{"compound": "the gas-phase dissociative ionization e⁻ + Ca(OH)2 → Ca(OH) + OH⁺ + 2 e⁻", "method": "CCSD(T)//ωB97X-D3(BJ)", "remark": "not checked against measurements", "0 K thermochemical threshold energy [eV]": 17.69}
{"compound": "amorphous Al2O3 with 7.2 OH per nm²", "system": "3-hexyne adsorbed, 1.11 nm² cell", "method": "r2SCAN+rVV10", "remark": "includes a surface proton's move; one patch of a glass that a learned potential made; the slab has a lower form", "change in surface dipole moment per simulation cell upon adsorption (positive when its positive end faces outward) [e Å]": 0.05, "ΔZPE for adsorption [eV]": 0.04, "molar entropy of adsorption (harmonic) at 250 °C and 1 bar [J/(mol K)]": -166}
{"compound": "additional O adatom on Mo(110) already carrying 11.4 O atoms/nm²", "system": "1.75 nm² cell", "method": "RPBE//rev-vdW-DF2", "remark": "the same calculation in rev-vdW-DF2 missed its lab check on clean surfaces; the layer rearranges into a lower form than its reference", "formation energy referenced to gas-phase H2O and H2 [eV]": -0.49}
{"compound": "gaseous BCl2(NHMe)", "system": "name: dichloro(methylamino)borane", "method": "PBE0-D3(BJ)//ωB97X-D3(BJ)", "ionisation energy (vertical) [eV]": 9.94}
{"compound": "Ge substituting for one Ru atom at a depth of 2.3 Å in Ru(10-11)", "method": "BEEF-vdW on rescaled rev-vdW-DF2 geometries", "remark": "the same calculation in rev-vdW-DF2 missed its lab check on pure metals", "reaction energy ΔE for host + Ge(s) → Ge-substituted host + Ru(s) [eV]": 0.37, "segregation energy ΔE_seg referenced to a like site 4.4 Å beneath the surface (negative values favour this site) [eV]": 0.16}
{"compound": "gaseous RuS", "system": "name: ruthenium monosulfide", "method": "r2SCAN-D4//ωB97X-D3(BJ)", "remark": "not checked against measurements; a ground state's spin is unsure", "AIE [eV]": 8.37}
{"compound": "the reaction SiH2OCH3* → CH3O* + SiH2* on Si-terminated NbSi2(10-12)", "method": "r2SCAN+rVV10//rev-vdW-DF2", "remark": "the same calculation in rev-vdW-DF2 missed its lab check; the surface itself rearranges", "ETS − EIS, with the adsorbed reactant as initial state [eV]": 0.17}
{"compound": "shorted capacitor with tetragonal (P42/nmc) HfO2(100) meeting the terminal Si plane of CoSi2(001) at both interfaces", "system": "8 cation planes thick, clamped to the polar phase's lattice, pseudocubic indices, fourfold axis in the plane along the polar phase's long axis, fluorite-type CoSi2 strained to fit the film, abrupt single-domain model", "method": "r2SCAN+rVV10", "remark": "not checked against measurements", "minimum in-plane principal strain applied to the electrode to match the film (positive for tension) [%]": -5.6, "higher principal misfit strain in the electrode fitted to the film (+ tensile, − compressive) [%]": -1.6}